According to optB86b-vdW, a parallel bilayer of WS2 sliding from AbA BcB to AbA CaC stacking (under a vertical pressure of 8 GPa, sites lettered from the bottom, anions in capitals) (remark: not checked against measurements; this method probably binds layers somewhat too strongly) has a sliding barrier of 58.22 meV per unit cell and a sliding barrier per area of 6.697 meV/Å².
At the rev-vdW-DF2 level, R-type (parallel) bilayer GaSe sliding from the AbbA BccB state to the AbbA CaaC state (out-of-plane pressure of 4 GPa, stacking labeled bottom to top, anions in uppercase) (remark: not checked against measurements; sensitive to the choice of valence shells) shows a sliding barrier of 49.79 meV per unit cell, a sliding barrier per area of 4.018 meV/Å² and a peak interlayer shear stress of 918 MPa.